Simulation summary

Compound  Symmetry  Method  E_form [eV/atom]  expt.
TlBrF4  I4/mcm  r2SCAN+rVV10  -1.35  -
AgAsSe₂  #9  r2SCAN+rVV10  -0.12  AgAsSe2 (phase not stated): formation enthalpy -0.141 eV/atom (298 K, EMF)